Relaxed structures from a DFT study of Sn substituting for Co at the coincidence interface of Si-terminated CoSi2(111) with β-Si3N4(0001)

They can include metastable forms and reference structures, such as a clean host or a free molecule. Learned potentials proposed many of the starting structures, and made any amorphous part.

A periodic cell (Co19N32Si64Sn), relaxed in r2SCAN with the first 26 atoms held:
116
Lattice="7.5171 0 0 -3.7586 6.51 0 3.7586 -2.17 27.2728" pbc="T T T"
Si 3.755 2.171 0.519
Si 0.167 2.176 0.615
Si -1.964 5.275 0.615
Si 1.785 5.571 0.615
Si 9.728 -1.459 23.218
Si 5.142 -1.187 23.218
Si 7.67 2.648 23.218
N -0.004 4.341 23.22
N 2.367 0.247 23.263
N 6.115 1.931 23.263
N 2.783 4.335 23.263
N 8.937 -1.884 24.659
N 5.17 -0.29 24.659
N 8.434 2.176 24.659
Si 2.268 1.125 24.775
Si 5.404 1.406 24.775
N 3.755 2.171 24.774
Si 3.593 3.982 24.775
Si 9.295 -1.256 26.278
Si 5.535 -0.913 26.278
Si 7.711 2.172 26.278
Si 3.755 2.171 26.638
Co 7.246 -2.151 27.038
Co 9.51 0.845 27.038
Co 5.784 1.308 27.038
Co -0.004 4.341 27.212
Si 3.697 0.014 2.096
Si 5.645 3.199 2.095
Si 1.914 3.291 2.099
Si 7.508 -0.002 2.19
Co 0.044 2.177 2.86
Co 3.753 2.169 2.857
Co -1.905 5.377 2.862
Co 1.84 5.462 2.863
Si 1.89 1.061 3.631
Si 5.643 1.109 3.63
Si -0.008 4.338 3.631
Si 3.724 4.337 3.631
Si -0.01 2.166 5.159
Si 3.748 2.165 5.158
Si -1.889 5.42 5.16
Si 1.868 5.42 5.16
Co 1.87 1.09 5.914
Co 5.62 1.078 5.912
Co -0.01 4.336 5.923
Co 3.755 4.331 5.913
Si 3.74 -0.005 6.681
Si 7.506 -0.002 6.672
Si 5.635 3.244 6.683
Si 1.872 3.261 6.684
Si 5.608 1.038 8.18
Si 1.845 1.128 8.181
Si -0.007 4.337 8.206
Si 3.803 4.339 8.182
Co 3.658 -0.008 9
Co 7.51 -0.003 8.981
Co 5.681 3.175 9.001
Co 1.912 3.336 9.001
Si 3.749 2.168 9.637
Si 0.106 2.139 9.74
Si -1.969 5.337 9.741
Si 1.839 5.535 9.739
Si 3.507 -0.148 11.207
Si 7.512 -0.001 11.24
Si 5.884 3.113 11.209
Si 1.871 3.54 11.208
Co 5.469 -0.778 12.158
Co 0.345 2.157 12.159
Co 5.449 5.128 12.158
Sn 3.753 2.169 12.431
Si -0.004 4.339 12.593
Si 1.763 0.671 12.973
Si 6.047 1.194 12.972
Si 3.452 4.642 12.973
Si 5.19 -1.08 14.449
Si 0.221 2.55 14.449
N -0.005 4.339 14.45
Si 5.849 5.038 14.449
N 2.252 0.222 14.597
N 6.189 1.842 14.596
N 2.819 4.444 14.597
N 3.753 2.169 15.925
N 5.083 -0.219 15.96
Si 2.374 1.17 15.998
Si 5.309 1.475 15.997
N 1.02 2.212 15.96
Si 3.578 3.864 15.998
N 5.157 4.515 15.96
Si 5.122 -1.148 17.413
N 2.344 0.216 17.433
N 6.15 1.926 17.433
Si 0.196 2.643 17.413
N -0.005 4.34 17.398
N 2.767 4.367 17.433
Si 5.943 5.014 17.413
N 5.147 -0.214 18.87
Si 2.381 1.142 18.891
Si 5.331 1.495 18.891
N 0.992 2.155 18.87
N 3.754 2.17 18.87
Si 3.55 3.873 18.892
N 5.122 4.569 18.87
Si 9.698 -1.493 20.326
Si 5.127 -1.145 20.326
N 2.36 0.217 20.345
N 6.143 1.94 20.345
Si 7.714 2.639 20.326
N -0.004 4.34 20.312
N 2.76 4.354 20.345
N 5.157 -0.225 21.78
Si 2.376 1.158 21.805
Si 5.321 1.484 21.805
N 0.979 2.154 21.78
N 3.755 2.171 21.805
Si 3.567 3.871 21.805
N 5.128 4.582 21.78

A periodic cell (Co19N32Si64Sn), relaxed in r2SCAN with the first 26 atoms held:
116
Lattice="7.5171 0 0 -3.7586 6.51 0 3.7586 -2.17 27.2728" pbc="T T T"
Si 3.755 2.171 0.519
Si 0.167 2.176 0.615
Si -1.964 5.275 0.615
Si 1.785 5.571 0.615
Si 9.728 -1.459 23.218
Si 5.142 -1.187 23.218
Si 7.67 2.648 23.218
N -0.004 4.341 23.22
N 2.367 0.247 23.263
N 6.115 1.931 23.263
N 2.783 4.335 23.263
N 8.937 -1.884 24.659
N 5.17 -0.29 24.659
N 8.434 2.176 24.659
Si 2.268 1.125 24.775
Si 5.404 1.406 24.775
N 3.755 2.171 24.774
Si 3.593 3.982 24.775
Si 9.295 -1.256 26.278
Si 5.535 -0.913 26.278
Si 7.711 2.172 26.278
Si 3.755 2.171 26.638
Co 7.246 -2.151 27.038
Co 9.51 0.845 27.038
Co 5.784 1.308 27.038
Co -0.004 4.341 27.212
Si 3.69 -0.045 2.094
Si 5.638 3.142 2.088
Si 1.912 3.23 2.096
Si 7.503 -0.068 2.183
Co 0.041 2.105 2.846
Co 3.744 2.102 2.849
Co 1.833 5.398 2.84
Co -1.913 5.314 2.853
Si 1.881 0.988 3.628
Si 5.633 1.038 3.606
Si -0.015 4.267 3.587
Si 3.713 4.267 3.607
Si -0.018 2.033 5.139
Si 3.728 2.037 5.144
Si -1.911 5.301 5.143
Si 1.85 5.302 5.121
Co 5.608 0.939 5.888
Co 1.853 0.954 5.92
Co -0.018 4.208 5.856
Co 3.715 4.211 5.88
Si 5.611 3.122 6.58
Si 3.725 -0.147 6.659
Si 7.488 -0.138 6.677
Si 1.846 3.12 6.665
Si -0.03 4.151 8.119
Si 3.728 4.156 8.14
Si 1.836 0.937 8.179
Si 5.594 0.879 8.153
Co 5.627 3.04 8.828
Co 3.684 -0.223 8.985
Co 7.487 -0.189 9.016
Co 1.835 3.12 9.009
Si 3.716 1.98 9.642
Si -1.952 5.164 9.63
Si 1.836 5.266 9.597
Si -0.01 1.979 9.724
Si 5.6 3.019 10.955
Si 3.43 -0.208 11.178
Si 7.669 -0.182 11.244
Si 1.886 3.089 11.255
Co 3.729 1.958 11.959
Co 0.069 2.031 12.222
Co 5.44 4.97 12.242
Sn 5.562 0.273 12.511
Si 0.032 4.235 12.462
Si 3.408 4.105 12.842
Si 1.936 0.853 12.888
Si 5.366 2.767 13.239
N 0.105 4.468 14.348
Si -1.596 5.172 14.442
Si 0.201 2.605 14.466
N 2.801 4.42 14.501
Si 5.252 -0.992 14.604
N 2.354 0.347 14.55
N 6.062 2.312 14.765
N 5.137 4.699 15.942
Si 2.376 1.245 15.989
N 0.972 2.219 15.966
N 3.733 2.269 15.995
Si 3.586 3.966 15.96
N 5.198 -0.098 16.054
Si 5.293 1.622 16.089
N 2.378 0.293 17.431
Si 0.197 2.714 17.433
N 0.009 4.42 17.367
N 2.774 4.427 17.425
Si 5.946 5.1 17.408
Si 5.146 -1.075 17.469
N 6.146 2.028 17.515
N 5.157 -0.161 18.918
Si 2.392 1.197 18.899
Si 5.334 1.549 18.945
N 1.003 2.212 18.878
N 3.763 2.222 18.902
Si 3.561 3.922 18.883
N 5.128 4.631 18.859
Si 9.7 -1.457 20.323
Si 5.132 -1.119 20.347
N 2.364 0.252 20.342
Si 7.722 2.673 20.34
N -0.002 4.372 20.31
N 2.767 4.385 20.344
N 6.153 1.975 20.384
N 5.154 -0.21 21.796
Si 2.381 1.172 21.813
Si 5.319 1.497 21.821
N 0.99 2.173 21.785
N 3.757 2.185 21.812
Si 3.57 3.885 21.803
N 5.13 4.601 21.773

A slab (Co19N32Si64Sn), relaxed in r2SCAN with the first 26 atoms held:
116
Lattice="7.5171 0 0 -3.7586 6.51 0 0 0 38.84" pbc="T T F"
Si 0.153 2.648 15.513
N -0.004 4.341 15.516
Si -1.548 5.051 15.513
Si 1.383 5.323 15.513
N 2.367 0.247 15.559
N 6.115 1.93 15.559
N 2.783 4.335 15.559
N 0.917 2.176 16.954
N -2.339 4.626 16.954
N 1.41 6.22 16.954
Si 2.268 1.125 17.071
Si 5.404 1.406 17.071
N 3.755 2.171 17.07
Si 3.593 3.981 17.071
Si 0.194 2.171 18.574
Si -1.982 5.254 18.574
Si 1.775 5.597 18.574
Si 3.755 2.171 18.934
Co 1.993 0.845 19.334
Co 5.784 1.308 19.334
Co 3.487 4.359 19.334
Co -0.004 4.341 19.508
Si 7.513 0.001 20.088
Si 3.926 0.006 20.184
Si 1.795 3.105 20.184
Si 5.544 3.401 20.184
N -0.004 4.341 6.497
N 2.316 0.265 6.724
N 6.125 1.878 6.724
N 2.823 4.37 6.724
Si -0.029 2.67 6.978
Si -1.438 5.198 6.978
Si 1.456 5.154 6.978
Si 2.369 1.163 8.144
Si 5.32 1.474 8.144
Si 3.575 3.875 8.144
N 3.755 2.171 8.186
N 1.012 2.252 8.244
N -2.321 4.505 8.244
N 1.297 6.265 8.244
N 2.315 0.242 9.672
N 6.145 1.888 9.672
Si 0.178 2.627 9.724
N -0.004 4.341 9.679
N 2.804 4.382 9.673
Si -1.579 5.04 9.724
Si 1.389 5.355 9.724
Si 2.382 1.146 11.143
Si 5.329 1.494 11.143
N 3.755 2.171 11.148
Si 3.554 3.872 11.143
N 0.991 2.161 11.164
N -2.389 4.569 11.165
N 1.386 6.292 11.165
N 2.36 0.224 12.619
N 6.138 1.936 12.619
Si 0.191 2.638 12.618
N -0.004 4.341 12.608
N 2.766 4.352 12.619
Si -1.576 5.023 12.618
Si 1.374 5.361 12.618
Si 2.376 1.156 14.087
Si 5.322 1.484 14.087
N 0.976 2.151 14.074
N 3.755 2.171 14.099
Si 3.566 3.872 14.087
N -2.39 4.587 14.074
N 1.403 6.284 14.074
Si 1.886 1.03 21.674
Si 5.675 1.128 21.672
Si 3.7 4.36 21.674
Si -0.004 4.342 21.77
Co 3.807 0.011 22.446
Co 7.511 0 22.444
Co 1.858 3.203 22.444
Co 5.598 3.297 22.446
Si -0.037 2.166 23.227
Si 3.755 2.168 23.229
Si 1.892 5.395 23.228
Si -1.87 5.452 23.228
Si 3.763 0.002 24.753
Si 7.511 0.001 24.755
Si 1.87 3.245 24.754
Si 5.626 3.263 24.755
Co -0.014 2.176 25.519
Co 3.752 2.17 25.538
Co -1.877 5.432 25.519
Co 1.873 5.416 25.518
Si 1.866 1.087 26.29
Si 5.637 1.078 26.288
Si -0.006 4.341 26.308
Si 3.757 4.346 26.286
Si -0.008 2.181 27.805
Si 3.752 2.177 27.835
Si -1.881 5.433 27.804
Si 1.872 5.43 27.802
Co 1.86 1.085 28.603
Co 5.642 1.08 28.601
Co -0.006 4.346 28.641
Co 3.755 4.358 28.596
Si 3.751 0.014 29.338
Si 1.886 3.254 29.331
Si 5.621 3.251 29.331
Si 7.511 0.001 29.355
Si 1.855 1.084 30.875
Si 5.653 1.083 30.874
Si -0.004 4.353 30.947
Si 3.754 4.374 30.871
Co 3.753 0.019 31.634
Co 1.881 3.263 31.622
Co 5.627 3.263 31.622
Si 3.754 2.181 32.193
Si -0.005 2.182 32.295
Si -1.89 5.435 32.292
Si 1.879 5.436 32.292
Sn -0.005 0.014 33.949

A slab (Co19N32Si64Sn), relaxed in r2SCAN with the first 26 atoms held:
116
Lattice="7.5171 0 0 -3.7586 6.51 0 0 0 38.84" pbc="T T F"
Si 0.153 2.648 15.513
N -0.004 4.341 15.516
Si -1.548 5.051 15.513
Si 1.383 5.323 15.513
N 2.367 0.247 15.559
N 6.115 1.93 15.559
N 2.783 4.335 15.559
N 0.917 2.176 16.954
N -2.339 4.626 16.954
N 1.41 6.22 16.954
Si 2.268 1.125 17.071
Si 5.404 1.406 17.071
N 3.755 2.171 17.07
Si 3.593 3.981 17.071
Si 0.194 2.171 18.574
Si -1.982 5.254 18.574
Si 1.775 5.597 18.574
Si 3.755 2.171 18.934
Co 1.993 0.845 19.334
Co 5.784 1.308 19.334
Co 3.487 4.359 19.334
Co -0.004 4.341 19.508
Si 7.513 0.001 20.088
Si 3.926 0.006 20.184
Si 1.795 3.105 20.184
Si 5.544 3.401 20.184
N -0.004 4.341 6.496
N 2.317 0.265 6.724
N 6.125 1.878 6.724
N 2.824 4.37 6.724
Si -0.029 2.67 6.977
Si -1.438 5.198 6.977
Si 1.456 5.154 6.977
Si 2.369 1.163 8.144
Si 5.32 1.474 8.144
Si 3.575 3.875 8.144
N 3.755 2.171 8.186
N 1.012 2.252 8.243
N -2.32 4.505 8.243
N 1.297 6.265 8.243
N 2.315 0.241 9.672
N 6.146 1.888 9.672
Si 0.178 2.627 9.723
N -0.004 4.341 9.678
N 2.804 4.382 9.672
Si -1.579 5.04 9.723
Si 1.39 5.355 9.723
Si 2.382 1.146 11.143
Si 5.329 1.494 11.143
N 3.755 2.171 11.148
Si 3.554 3.872 11.143
N 0.991 2.161 11.164
N -2.389 4.569 11.164
N 1.386 6.292 11.164
N 2.36 0.224 12.618
N 6.138 1.936 12.618
Si 0.191 2.638 12.618
N -0.004 4.341 12.608
N 2.766 4.352 12.618
Si -1.576 5.023 12.618
Si 1.374 5.361 12.618
Si 2.376 1.156 14.087
Si 5.322 1.484 14.086
N 0.976 2.151 14.074
N 3.755 2.171 14.099
Si 3.566 3.872 14.087
N -2.389 4.587 14.074
N 1.403 6.284 14.074
Si 1.888 1.031 21.678
Si 5.672 1.127 21.676
Si 3.699 4.355 21.678
Si -0.003 4.339 21.769
Co 3.808 0.01 22.445
Co 1.859 3.2 22.449
Co 5.597 3.293 22.445
Co 3.751 6.508 22.434
Si -0.037 2.163 23.224
Si 3.755 2.166 23.239
Si 1.893 5.393 23.224
Si -1.87 5.45 23.218
Si 7.51 0 24.745
Si 3.763 0.003 24.757
Si 1.872 3.242 24.763
Si 5.623 3.26 24.757
Co -0.018 2.162 25.512
Co -1.887 5.436 25.501
Co 1.882 5.423 25.512
Co 3.756 2.167 25.555
Si 1.865 1.084 26.308
Si 5.636 1.076 26.326
Si -0.008 4.34 26.276
Si 3.757 4.344 26.307
Si -0.013 2.165 27.798
Si 3.759 2.164 27.845
Si -1.887 5.429 27.782
Si 1.875 5.427 27.797
Co 1.862 1.075 28.63
Co -0.012 4.339 28.56
Co 3.758 4.349 28.629
Co 5.644 1.071 28.675
Si 1.858 3.261 29.339
Si 3.761 6.501 29.341
Si -1.88 3.257 29.374
Si -0.013 6.496 29.374
Si -0.027 4.346 30.763
Si 1.947 1.121 30.871
Si 5.565 1.115 30.934
Si 3.754 4.252 30.87
Co -1.862 3.262 31.739
Co 1.827 3.277 31.674
Co -0.008 6.476 31.739
Si 0.018 2.038 32.272
Si 3.722 2.183 32.331
Si 1.996 5.462 32.278
Sn -2.543 5.797 32.8
Si -0.025 4.342 33.186

A slab (Co20N32Si64), relaxed in r2SCAN with the first 26 atoms held:
116
Lattice="7.5171 0 0 -3.7586 6.51 0 0 0 38.84" pbc="T T F"
Si 0.153 2.648 15.513
N -0.004 4.341 15.516
Si -1.548 5.051 15.513
Si 1.383 5.323 15.513
N 2.367 0.247 15.559
N 6.115 1.93 15.559
N 2.783 4.335 15.559
N 0.917 2.176 16.954
N -2.339 4.626 16.954
N 1.41 6.22 16.954
Si 2.268 1.125 17.071
Si 5.404 1.406 17.071
N 3.755 2.171 17.07
Si 3.593 3.981 17.071
Si 0.194 2.171 18.574
Si -1.982 5.254 18.574
Si 1.775 5.597 18.574
Si 3.755 2.171 18.934
Co 1.993 0.845 19.334
Co 5.784 1.308 19.334
Co 3.487 4.359 19.334
Co -0.004 4.341 19.508
Si 7.513 0.001 20.088
Si 3.926 0.006 20.184
Si 1.795 3.105 20.184
Si 5.544 3.401 20.184
N -0.004 4.341 6.497
N 2.316 0.265 6.725
N 6.125 1.878 6.725
N 2.823 4.37 6.725
Si -0.029 2.67 6.978
Si -1.438 5.198 6.978
Si 1.456 5.154 6.978
Si 2.369 1.163 8.145
Si 5.32 1.474 8.145
Si 3.575 3.875 8.145
N 3.755 2.171 8.187
N 1.012 2.252 8.244
N -2.32 4.505 8.244
N 1.297 6.265 8.244
N 2.315 0.241 9.673
N 6.146 1.888 9.673
Si 0.178 2.627 9.724
N -0.004 4.341 9.679
N 2.804 4.383 9.673
Si -1.579 5.04 9.724
Si 1.39 5.355 9.724
Si 2.382 1.146 11.144
Si 5.329 1.494 11.144
N 3.755 2.171 11.149
Si 3.554 3.872 11.144
N 0.991 2.161 11.165
N -2.389 4.569 11.165
N 1.386 6.292 11.165
N 2.36 0.224 12.619
N 6.138 1.936 12.619
Si 0.191 2.638 12.618
N -0.004 4.341 12.609
N 2.766 4.352 12.619
Si -1.576 5.023 12.618
Si 1.374 5.361 12.618
Si 2.376 1.156 14.087
Si 5.322 1.484 14.087
N 0.976 2.151 14.074
N 3.755 2.171 14.099
Si 3.565 3.872 14.087
N -2.39 4.587 14.074
N 1.403 6.284 14.074
Si 1.885 1.034 21.674
Si 5.673 1.133 21.673
Si 3.696 4.361 21.674
Si -0.006 4.346 21.769
Co 3.806 0.015 22.446
Co 7.508 0.004 22.439
Co 1.855 3.207 22.446
Co 5.597 3.302 22.445
Si -0.039 2.171 23.226
Si 3.753 2.174 23.224
Si 1.891 5.401 23.227
Si -1.872 5.458 23.224
Si 3.758 0.012 24.758
Si 7.507 0.012 24.751
Si 1.865 3.257 24.761
Si 5.622 3.275 24.758
Co -0.024 2.174 25.515
Co 3.752 2.179 25.527
Co -1.889 5.447 25.508
Co 1.877 5.437 25.514
Si 1.862 1.099 26.296
Si 5.63 1.09 26.328
Si -0.01 4.352 26.28
Si 3.752 4.357 26.296
Si -0.02 2.175 27.813
Si 3.758 2.182 27.827
Si -1.901 5.452 27.803
Si 1.877 5.452 27.813
Co 1.876 1.112 28.599
Co 3.748 4.344 28.6
Co -0.01 4.355 28.555
Co 5.627 1.098 28.669
Si 0.008 0.004 29.398
Si 3.736 0.019 29.389
Si 1.879 3.266 29.406
Si 5.619 3.274 29.39
Si -0.019 4.363 30.73
Si 1.869 1.121 30.882
Si 3.735 4.352 30.884
Si 5.615 1.111 30.957
Co 0.009 0.008 31.697
Co -1.861 3.332 31.726
Co 1.811 3.307 31.74
Co -0.047 6.476 31.726
Si 3.733 2.199 32.289
Si -0.012 2.116 32.355
Si 1.932 5.48 32.358
Si -0.121 4.423 33.105
